Calculated properties

formula  system  functional  remark  result
bare Ir(111)  C atom (bonded to O and 2 C, and to Ir of the surface; C-O 1.40 Å, C-C 1.49 to 1.51 Å, C-surface Ir 2.18 Å) of intact adsorbed acetylacetone (enol), coverage 0.98 per nm²  r2SCAN on r2SCAN+rVV10 geometries  -  Bader charge of C (ground state) 0.50 e; Bader charge of C (with the core hole, counting its charge) -0.51 e; adsorbate's gain of Bader electrons with the core hole (which overstates the charge transfer) 0.91
amorphous Al2O3 with a surface OH density of 7.2 nm⁻²  C atom (bonded to O and 2 C; C-O 1.27 Å, C-C 1.39 to 1.54 Å) of intact adsorbed hexafluoroacetylacetone (enol), areal coverage of 0.90 per square nanometer  r2SCAN on r2SCAN+rVV10 geometries  one small patch, and a learned potential made the glass; the surface is metastable, as it has a lower form  Bader charge of C (ground state) 0.77 e
bare Cu(111) slab  C atom (in C6H16NSi; bonded to H, N and 2 C; one of 2 alike) of reacted SiH3(NiPr2) (split into C6H16NSi (on Cu) and H (on Cu)), areal coverage of 1.14 per square nanometer  r2SCAN on r2SCAN+rVV10 geometries  other products may be lower  Bader charge of C (ground state) 0.42 e
amorphous SiO2 surface with Si-CH3 species at an areal density of 4.1 nm⁻²  surface C atom (bonded to 3 H, and to Cl of the adsorbate; 0.9 Å below the adsorbate-free surface's top heavy atom) beside reacted Cl2 (split into CH3Cl (with CH3 from the slab, with no bond to the surface) and Cl (on Si)), areal coverage of 0.69 per square nanometer  r2SCAN on r2SCAN+rVV10 geometries  one small patch, and a learned potential made the glass; other products may be lower  Bader charge of C (ground state) 0.04 e; Bader charge of C (with the core hole, counting its charge) -0.89 e
clean CoSi2(111) with the surface stacking sequence Si/Co/Si  C atom (bonded to 2 C and N) of intact adsorbed aniline, areal coverage of 0.91 per square nanometer  r2SCAN on r2SCAN+rVV10 geometries  -  Bader charge of C (ground state) 0.18 e; Bader charge of C (with the core hole, counting its charge) -0.90 e; adsorbate's gain of Bader electrons with the core hole (which overstates the charge transfer) 0.61
hydroxyl-covered monoclinic HfO2(-111) with OH densities of 2.3 nm⁻² (terminal) and 2.3 nm⁻² (bridging)  C atom (in C2H6HfO2; bonded to 3 H and O; C-O 1.40 Å) of the adsorbed product of the step O-H* + O-Hf(OMe)3* → (O)2Hf(OMe)2* + MeOH (earlier: Hf(OMe)4 monomer binds at O-H and loses OMe as MeOH), areal coverage of 0.76 per square nanometer  r2SCAN on r2SCAN+rVV10 geometries  the product may have lower forms  Bader charge of C (ground state) 0.57 e; Bader charge of C (with the core hole, counting its charge) -0.52 e; adsorbate's gain of Bader electrons with the core hole (which overstates the charge transfer) 0.18
an extra C atom in amorphous Ta2N  in one cell, at the most stable site, with nearby atoms Ta 2.24, Ta 2.28, Ta 2.31, Ta 2.37, Ta 2.40, Ta 2.41, Ta 2.54 Å away  r2SCAN  a learned potential made the glass  Bader charge of C -1.80 e; rough partial volume of C 0.8 Å³; largest displacement of a host atom (one of Ta) 0.17 Å
OH- and H-passivated Si(100)-2×1 (one of each per dimer, OH lining one side of the row and H the other)  C atom (in C7H6O; bonded to 3 C) of reacted benzaldehyde (inserted into a surface Si-Si bond), areal coverage of 0.85 per square nanometer  r2SCAN on r2SCAN+rVV10 geometries  other products may be lower  Bader charge of C (ground state) -0.09 e; Bader charge of C (with the core hole, counting its charge) -1.22 e; adsorbate's gain of Bader electrons with the core hole (which overstates the charge transfer) 0.19